Simulation summary

PBEsol run on potassium bismuth niobium oxide (KBi2NbO6) (space group C2/c, #15), Ba incorporated on the K sublattice, on 1 of 4 sublattice sites (remark: doubtful) finished: substitution energy = -0.9 eV
vdW-DF-cx run on MoCr (space group Pm-3m), (110) surface, 12.7 Å film finished: DOS near EF (about ±0.2 eV) = 0.914 states/eV per atom